DFT results

## diamond cubic Si (Fd-3m), Rh on Si's site, charge 0, spin 1/2, about C3v symmetry, nucleus: Si with 4 Si at 2.34 to 2.35 Å, 2.34 Å from the atom with the most spin, mean of 3 alike
hybrid DFT (HSE06) results
remark: sensitive to the k-mesh; the isotropic part lacks core polarization
principal ²⁹Si hyperfine value (smallest in size): 2.77 MHz
principal ²⁹Si hyperfine value (middle in size): 3.76 MHz
principal ²⁹Si hyperfine value (largest in size): 4.85 MHz